* CrP [#194]: GGA-PBEsol density of electronic states g(E) within roughly 0.4 eV on either side of the Fermi level 0.586 states/eV per atom
* WC2 [R-3m]: GGA-PBEsol density of electronic states g(E) within roughly 0.4 eV on either side of the Fermi level 0.269 states/eV per atom
* tetragonal Al3Zr: DFT-LDA density of electronic states g(E) within roughly 0.4 eV on either side of the Fermi level 0.274 states/eV per atom
* Al4Au3SrBaAs [#115], superlattice with 2/2 periodicity: HSE density of electronic states g(E) within roughly 0.4 eV on either side of the Fermi level 0.403 states/eV per atom
* Sc6SiGeS4 [#47], superlattice with 1/1 periodicity: HSE12+SOC density of electronic states g(E) within roughly 0.4 eV on either side of the Fermi level 0.226 states/eV per atom
* GaAlPd2 [#123], superlattice with 1/1 periodicity: HSE density of electronic states g(E) within roughly 0.4 eV on either side of the Fermi level 0.270 states/eV per atom, Hill shear modulus 44.09 GPa, Hill Young's modulus E_H 121.0 GPa, ν (Hill average) 0.373, polycrystalline longitudinal elastic wave velocity v_l 4.933 km s⁻¹, speed of sound (shear waves, polycrystal) 2.221 km s⁻¹
* Pt6CoFe [#225], superlattice with 1/1 periodicity: HSE density of electronic states g(E) within roughly 0.4 eV on either side of the Fermi level 0.401 states/eV per atom, spin polarization near E_F 14.25 %, largest atomic spin magnetic moment 3.754 Bohr magnetons
* Pb2AgMgLa4 [#129], superlattice with 2/2 periodicity: HSE density of electronic states g(E) within roughly 0.4 eV on either side of the Fermi level 0.647 states/eV per atom
* NbTiC [#164], superlattice with 2/2 periodicity: PBEsol+D3(BJ)-ATM density of electronic states g(E) within roughly 0.4 eV on either side of the Fermi level 0.756 states/eV per atom
* IrCoTi8 [#83], superlattice with 1/1 periodicity: r²SCAN density of electronic states g(E) within roughly 0.4 eV on either side of the Fermi level 1.153 states/eV per atom
* VTaSi4 [#123], superlattice with 1/1 periodicity: LAK density of electronic states g(E) within roughly 0.4 eV on either side of the Fermi level 0.312 states/eV per atom
* PtCoMo2 [#139]: GGA-PBEsol density of electronic states g(E) within roughly 0.4 eV on either side of the Fermi level 0.830 states/eV per atom